Calculated properties

Calculations on the In_Rh defect (site 1 of 2) in orthorhombic RhNb [Pmma] (site fraction 1/12) with r²SCAN+rVV10 yield a substitution energy of 1.11 eV.
With MACE-MPA-0 (machine-learned potential), we obtain for the Rh_Lu defect in monoclinic TaLuO4 [P2/c] (site fraction 1/4) a substitution energy of 8.61 eV.
Calculations on the Pt_Pd defect (next to 2 Cu, 3 In and 7 Pd) in monoclinic InCuPd4 [C2/m] (site fraction 1/24) with GGA-PBEsol yield a substitution energy of 0.13 eV.
With DFT-LDA, we obtain for the Se_As defect in tetragonal Sr4As2Te [I4_1/amd] (site fraction 1/8) a substitution energy of -0.96 eV.
Calculations on Li substituting for Co in V3Co [Pm-3n] (1 in 8) with r²SCAN+rVV10 yield a substitution energy of 2.70 eV.
With GGA-PBEsol, we obtain for the Cd_Au defect in cubic AuPtScMg [F-43m] (site fraction 1/16) a substitution energy of 0.87 eV.
With HSE, we obtain for Cu substituting for Zn (6-fold site) in NiZn2O4 [Imma] (1 in 8) (remark: doubtful: the run may have ended in a false, metastable or unconverged electronic or spin state) a substitution energy of 2.22 eV.
Calculations on the Hg_Ga defect in orthorhombic GaMg2SbN4 [Pmn2_1] (site fraction 1/4) with HSE (remark: doubtful: it includes the strain energy of another functional's geometry) yield a substitution energy of 5.25 eV.
Calculations on the Mo_Ta defect (site 2 of 3) in rhombohedral Ta5TiC3 [R3] (site fraction 1/20) with PET-OMAD-S (machine-learned potential) yield a substitution energy of 0.65 eV.
Calculations on the P_N defect (6-fold site) in hexagonal Hf3SrN4 [P6_3/mmc] (site fraction 1/24) with HSE (remark: doubtful: it includes the strain energy of another functional's geometry) yield a substitution energy of 2.68 eV.
With r²SCAN, we obtain for the Al_Zn defect in monoclinic Ga2ZnTi5 [C2/m] (site fraction 1/4) a substitution energy of -0.73 eV.
Calculations on the Al_B defect in orthorhombic CuBSSe [I2_12_12_1] (site fraction 1/10) with TM (remark: doubtful: it includes the strain energy of another functional's geometry) yield a substitution energy of -1.39 eV.